Calculated properties

We ran r2SCAN+rVV10 on C6H22N2O6P2 (P21/c, #14) and found that its oxygen 2p occupation number per atom is 5.0, its DOS-weighted average of E − E_VBM over occupied O 2p states is -2.04 eV, its nitrogen 2p occupation number per atom is 4.0 and its DOS-weighted average of E − E_VBM over occupied N 2p states is -6.12 eV.
We ran r2SCAN on SrPt2InGe (P21/m, #11) and found that its germanium 4s occupation number per atom is 1.5, its normalized first moment of the occupied Ge 4s projected density of states about E_F is -9.22 eV, its germanium 4p occupation number per atom is 3.0 and its normalized first moment of the occupied Ge 4p projected density of states about E_F is -3.88 eV.
When Li2BaGeTeSe3 (Cm, #8) is calculated with r2SCAN+rVV10, the barium 5p occupation number per atom is 6.0, the DOS-weighted average of E − E_VBM over occupied Ba 5p states is -12.61 eV, the germanium 4s occupation number per atom is 1.3, the DOS-weighted average of E − E_VBM over occupied Ge 4s states is -9.33 eV, the germanium 4p occupation number per atom is 2.3 and the tellurium 5s occupation number per atom is 1.8.
When MoNi2Rh (Pmm2, #25) is calculated with r2SCAN, the molybdenum 4d occupation number per atom is 5.2, the normalized first moment of the occupied Mo 4d projected density of states about E_F is -3.32 eV, the nickel 3d occupation number per atom is 8.8, the normalized first moment of the occupied Ni 3d projected density of states about E_F is -2.18 eV, the rhodium 4d occupation number per atom is 8.2 and the normalized first moment of the occupied Rh 4d projected density of states about E_F is -3.45 eV.
We ran r2SCAN+rVV10 on SrCaCdAs2 (Cmc21, #36) and found that its cadmium 4d occupation number per atom is 10, its DOS-weighted average of E − E_VBM over occupied Cd 4d states is -8.76 eV, its arsenic 4s occupation number per atom is 1.8, its DOS-weighted average of E − E_VBM over occupied As 4s states is -10.19 eV, its arsenic 4p occupation number per atom is 4.8 and its DOS-weighted average of E − E_VBM over occupied As 4p states is -1.85 eV.
We ran r2SCAN+U on KCrP2O7 (P21/c) and found that its oxygen 2p occupation number per atom is 5.0 and its DOS-weighted average of E − E_VBM over occupied O 2p states is -3.53 eV.
When Mg2AsPO7 (Cm, #8) is calculated with r2SCAN, the arsenic 4s occupation number per atom is 0.5, the DOS-weighted average of E − E_VBM over occupied As 4s states is -8.86 eV, the arsenic 4p occupation number per atom is 1.2, the DOS-weighted average of E − E_VBM over occupied As 4p states is -5.19 eV, the phosphorus 3p occupation number per atom is 1.1 and the DOS-weighted average of E − E_VBM over occupied P 3p states is -5.04 eV.
We ran r2SCAN on Y2Zn2InAl (Cm, #8) and found that its yttrium 4d occupation number per atom is 2.4, its normalized first moment of the occupied Y 4d projected density of states about E_F is -2.00 eV, its zinc 3d occupation number per atom is 9.9, its normalized first moment of the occupied Zn 3d projected density of states about E_F is -7.43 eV, its indium 5s occupation number per atom is 1.2 and its normalized first moment of the occupied In 5s projected density of states about E_F is -6.12 eV.
We ran r2SCAN on SrAu2Al (Pnma) and found that its gold 5d occupation number per atom is 9.7, its normalized first moment of the occupied Au 5d projected density of states about E_F is -4.98 eV, its aluminum 3p occupation number per atom is 2.6 and its normalized first moment of the occupied Al 3p projected density of states about E_F is -3.24 eV.
We ran r2SCAN on NbV6Ru5 (Cmmm, #65) and found that its niobium 4d occupation number per atom is 4.5, its normalized first moment of the occupied Nb 4d projected density of states about E_F is -2.54 eV, its vanadium 3d occupation number per atom is 3.8, its normalized first moment of the occupied V 3d projected density of states about E_F is -2.59 eV, its ruthenium 4d occupation number per atom is 7.3 and its normalized first moment of the occupied Ru 4d projected density of states about E_F is -3.53 eV.
We ran r2SCAN+rVV10 on CdIn4Sb4S (R3m, #160) and found that its cadmium 4d occupation number per atom is 10, its normalized first moment of the occupied Cd 4d projected density of states about E_F is -9.01 eV, its indium 5s occupation number per atom is 1.1, its normalized first moment of the occupied In 5s projected density of states about E_F is -6.19 eV, its indium 5p occupation number per atom is 1.8 and its antimony 5s occupation number per atom is 1.5.
When Ba2TeS (R3m, #160) is calculated with r2SCAN+rVV10, the barium 5p occupation number per atom is 6.0, the DOS-weighted average of E − E_VBM over occupied Ba 5p states is -12.55 eV, the tellurium 5s occupation number per atom is 1.9, the DOS-weighted average of E − E_VBM over occupied Te 5s states is -9.14 eV, the tellurium 5p occupation number per atom is 5.4 and the DOS-weighted average of E − E_VBM over occupied Te 5p states is -0.81 eV.
When C7H7CuINO2 (P21/c, #14) is calculated with r2SCAN+rVV10, the carbon 2p occupation number per atom is 2.5, the DOS-weighted average of E − E_VBM over occupied C 2p states is -6.61 eV, the oxygen 2p occupation number per atom is 4.4, the DOS-weighted average of E − E_VBM over occupied O 2p states is -6.06 eV, the iodine 5p occupation number per atom is 5.5 and the DOS-weighted average of E − E_VBM over occupied I 5p states is -2.97 eV.
We ran r2SCAN+U on magnesium manganite (Cm, #8) and found that its manganese 3d occupation number per atom is 4.9, its DOS-weighted average of E − E_VBM over occupied Mn 3d states is -4.04 eV, its oxygen 2p occupation number per atom is 5.2 and its DOS-weighted average of E − E_VBM over occupied O 2p states is -4.08 eV.
When Ba2V2O5 (P4/mmm, #123) is calculated with r2SCAN+U, the barium 5p occupation number per atom is 5.9, the normalized first moment of the occupied Ba 5p projected density of states about E_F is -12.51 eV, the vanadium 3d occupation number per atom is 3.2, the normalized first moment of the occupied V 3d projected density of states about E_F is -2.83 eV, the oxygen 2p occupation number per atom is 5.1 and the normalized first moment of the occupied O 2p projected density of states about E_F is -4.08 eV.
When V4CoRh4 (I4/mmm, #139) is calculated with r2SCAN, the vanadium 3d occupation number per atom is 3.8, the normalized first moment of the occupied V 3d projected density of states about E_F is -2.11 eV, the cobalt 3d occupation number per atom is 7.8, the normalized first moment of the occupied Co 3d projected density of states about E_F is -2.39 eV, the rhodium 4d occupation number per atom is 8.2 and the normalized first moment of the occupied Rh 4d projected density of states about E_F is -3.48 eV.